V3Cu2 (#139), Pd substitutional on Cu (Pd(Cu)), on 1 of 10 sublattice sites by DFT-LDA (remark: doubtful: it includes the strain energy of another functional's geometry) => substitution energy E_sub -0.69 eV